Tl₄BaSe₇ in P4/mbm by r2SCAN+rVV10 -> G-modulus 20 GPa, Young's modulus of elasticity 50 GPa
Mo₂Si₂P₅ in R3m by r2SCAN+D4 -> G-modulus 46 GPa, Young's modulus of elasticity 112 GPa
CaZrN₂ in R3̄m by r²SCAN -> G-modulus 133 GPa, Young's modulus of elasticity 319 GPa
Y2Sc3Se5 in R-3m by r²SCAN -> G-modulus 40 GPa, Young's modulus of elasticity 104 GPa
V₂SiO₄ in Pmma by r2SCAN+U -> G-modulus 99 GPa, Young's modulus of elasticity 254 GPa
CuAu₂TaTe₄ in P3₁ by r²SCAN -> G-modulus 19 GPa, Young's modulus of elasticity 47 GPa
Sc₃C₄ in P4/mnc by r²SCAN -> G-modulus 54 GPa, Young's modulus of elasticity 140 GPa
Cu₆AgZn₆ in I4/mmm by r²SCAN -> G-modulus 43 GPa, Young's modulus of elasticity 115 GPa
BeGaAsTe in R3m by r²SCAN -> G-modulus 44 GPa, Young's modulus of elasticity 108 GPa
DyZnGa in P63/mmc by r²SCAN -> G-modulus 60 GPa, Young's modulus of elasticity 144 GPa
LiBaIrF₆ in P2₁/c by r²SCAN -> G-modulus 14 GPa, Young's modulus of elasticity 37 GPa
CrTiVO6 in Pc by r2SCAN+U -> G-modulus 82 GPa, Young's modulus of elasticity 213 GPa
Sr4Sn3O10 in I4/mmm by r²SCAN -> G-modulus 87 GPa, Young's modulus of elasticity 218 GPa
epsilon-Fe₂O₃ by r2SCAN+U -> G-modulus 66 GPa, Young's modulus of elasticity 176 GPa [expt.: Fe2O3 (hematite, R-3c): shear modulus 91 GPa (298 K), Young's modulus 200 GPa (approximate)]
K2Cu3Se3 in P4/nmm by r2SCAN+rVV10 -> G-modulus 17 GPa, Young's modulus of elasticity 44 GPa
Ta₂MoO₈ in Cmm2 by r2SCAN+rVV10 -> G-modulus 111 GPa, Young's modulus of elasticity 286 GPa
Cs₂Au in Pbcn by r²SCAN -> G-modulus 2 GPa, Young's modulus of elasticity 6 GPa
SrCrO4 in P21/c by r²SCAN -> G-modulus 29 GPa, Young's modulus of elasticity 74 GPa
ZnPdO₂ in P4₂/mmc by r²SCAN -> G-modulus 34 GPa, Young's modulus of elasticity 96 GPa
AuS in P21/c by r2SCAN+rVV10 -> G-modulus 16 GPa, Young's modulus of elasticity 42 GPa
Pb₄Al₆O₁₂Te in I4̄3m by r²SCAN -> G-modulus 30 GPa, Young's modulus of elasticity 81 GPa
LiC₅ in C2/m by r²SCAN -> G-modulus 123 GPa, Young's modulus of elasticity 295 GPa
Rb₄CuCdSnSb in Pmma by r²SCAN -> G-modulus 6 GPa, Young's modulus of elasticity 16 GPa
Fe₄Co₄GaAl₄Si₃ in P4̄3m by r²SCAN -> G-modulus 154 GPa, Young's modulus of elasticity 379 GPa
MgBeBN in P3̄m1 by r²SCAN -> G-modulus 148 GPa, Young's modulus of elasticity 347 GPa
MnHg2In4Sn2 in P2/m by r²SCAN -> G-modulus 16 GPa, Young's modulus of elasticity 44 GPa
Mg₆AgZn₃ in P6₃mc by r²SCAN -> G-modulus 22 GPa, Young's modulus of elasticity 59 GPa
YTa3O6 in P-62m by r²SCAN -> G-modulus 109 GPa, Young's modulus of elasticity 272 GPa
Bi₅Ir₂O₁₂ in C2/m by r²SCAN -> G-modulus 48 GPa, Young's modulus of elasticity 128 GPa
Ag₄NiCo₂MnO₈ in P2/m by r2SCAN+U -> G-modulus 51 GPa, Young's modulus of elasticity 138 GPa
CaCoTi₂O₆ in R3 by r2SCAN+U -> G-modulus 75 GPa, Young's modulus of elasticity 196 GPa
Sc₂Al₅Si in P4/mmm by GGA-PBEsol -> G-modulus 56 GPa, Young's modulus of elasticity 140 GPa